DFT results

HSE06 gives Na6Mg3Si4Se12 (P2) a calculated bandgap of 3.31 eV.

r2SCAN gives KTlZrF8 (C2/c) an EST(h⁺) of 1.72 eV and an ε_STH − ε_VBM of 3.76 eV.

r2SCAN predicts that Ag3Al2O4 (P-3m1) has a magnetic moment per atom of 0.00 μ_B/atom.

r2SCAN+D4 predicts that Th4N5 (R3m) (no spin) has a ΔHf of -1.83 eV/atom.

r2SCAN gives Zr5CN4 (R-3m) a formation energy ΔEcp relative to the most competing phases of 16 meV/atom, an atomization energy per atom of 7.28 eV/atom and a Fermi-level density of states of 0.29 per eV per atom.

r2SCAN+rVV10 predicts that NiGaF7 (P21/c) has a G of 27 GPa and a Young's modulus of 65 GPa.

r2SCAN gives Tl4ZrO4 (P-1) an electron effective mass in the lightest direction of 0.56 m_e, a largest principal value of the conduction-band effective mass tensor of 4.08 m_e, an interband spacing to the next-higher band at the electron band edge of 0.45 eV, a minimum energy separation to the next conduction band for states near the CBM of 0.01 eV, an energy of the lowest opposite-spin conduction state above the conduction band minimum of 0.00 eV and a lowest hole effective mass in any crystal direction of 1.01 m_e.

r2SCAN predicts that Na4MgCl6 (R-3c) has a volume per atom of 22.6 Å3/atom.